First-principles data

According to HSE06, a neutral V_Li center (11-fold site) in hexagonal lithium antimonide [P63/mmc] (biaxially strained by +2.4% in the (0001) plane, cell of 24 atoms) has a calculated widest gap near the Fermi level of 1.192 eV and a calculated gap between filled and empty levels of 0.000 eV. Experiment gives Li3Sb (hexagonal, P63/mmc) a band gap of 1.0 eV (n-type photocathode).